Computed values

compound; symmetry; system; theory; frequency at 50% cumulative lattice thermal conductivity [1/cm]; frequency at 90% cumulative lattice thermal conductivity [1/cm]
FeRuTe4; P2/m; at 600 K; r2SCAN; 72; 142
Zr(C2O4)(OH)2; C2/c; for T = 300 K; r2SCAN; 66; 194
V3O7; Pmmn; for T = 600 K; r²SCAN+U+rVV10; 82; 442
Zn4SeS3; P-43m; for T = 300 K; r2SCAN; 45; 84
AlZn2CuSe4; I-42m; for T = 300 K; r2SCAN; 38; 77
NiPtB2O6; R-3; for T = 300 K; r²SCAN+U; 94; 171
GaFeF6; R-3; for T = 600 K; r²SCAN+U; 80; 280
CaAl2O4; P21/c; at 300 K; r2SCAN; 68; 333
GeP2Se6; R3; for T = 600 K; r²SCAN+rVV10; 33; 63
CsLuSe2; R-3m; at 600 K; r²SCAN+rVV10; 44; 96
SnScF7; P21/c; for T = 300 K; r2SCAN; 55; 234
IrNiSbO6; P42nm; for T = 600 K; r²SCAN+U; 80; 159
AuRb3Si4; Pmmn; for T = 300 K; r2SCAN; 27; 77
D022 TaAl3; I4/mmm; at 600 K; r2SCAN; 118; 280
CuSiAsS; R3m; for T = 300 K; r2SCAN; 48; 132
CdIn2GeN4; I-42m; at 300 K; r2SCAN; 61; 127
AlTa4C3; P63/mmc; for T = 600 K; r2SCAN; 120; 167
RuCa3O6; P21/c; for T = 300 K; r2SCAN; 64; 205
murdochite-type MnMg6O8; -; for T = 300 K; r²SCAN+U; 113; 346
V2Y2O7; P-1; for T = 600 K; r²SCAN+U; 59; 175
CuCo2(AsO4)2; P-1; at 300 K; r²SCAN+U; 61; 157
Ag2Sr5O8; I4/mmm; for T = 600 K; r2SCAN; 56; 386
Ti3SnO8; P2; at 600 K; r2SCAN; 83; 264
AgZn3(CO3)4; C2; at 300 K; r2SCAN; 52; 157
LaYZn2As2O2; P4mm; at 300 K; r2SCAN; 61; 362
Ca4P2Te; Fd-3m; for T = 600 K; r²SCAN+rVV10; 42; 130
Cs2Gd6N2Te7; C2/m; at 600 K; r²SCAN+rVV10; 28; 174
scheelite-type YAsO4; I41/a; for T = 300 K; r2SCAN; 99; 216
scheelite-type ReAgO4; -; for T = 300 K; r2SCAN; 47; 340
ThPbI6; P-31c; for T = 300 K; r²SCAN+rVV10; 17; 106
Al2SrTe4; I422; for T = 300 K; r²SCAN+rVV10; 43; 302
defect chalcopyrite Ga2CdTe4; -; for T = 600 K; r²SCAN+rVV10; 27; 57